Computed values

Crystal & Method & Remark & Reaction energy (each species adsorbed separately) [eV] \\
\hline
the reaction SiFI2* → SiFI* + I* on Si-terminated CoSi2(111) & optB88-vdW//rev-vdW-DF2 & not checked against measurements & -0.29 \\